Simulation summary

r2SCAN meta-GGA predicts that Nb2WRe5N12 (niobium tungsten rhenium nitride) (Cm) has a density of 10.96 g/cm³, an energy above competing phases of 115 meV/atom, a cohesive energy of 6.08 eV/atom and a states at Fermi level of 0.19 per eV per atom.